According to GGA-PBEsol, Ta<sub>6</sub>VCr<sub>2</sub>Co<sub>3</sub> [Immm] has an enthalpy of mixing ΔH<sub>mix</sub> from the Fm-3m end members Ta<sub>2</sub>CrCo and Ta<sub>2</sub>VCo of -0.238 meV per atom, a ν<sub>VRH</sub> of 0.328, a speed of sound (longitudinal, polycrystalline) of 5.060 km s⁻¹, a transverse elastic wave velocity in the polycrystal of 2.561 km s⁻¹ and a θ<sub>D</sub> from the mean sound velocity of 352.9 K.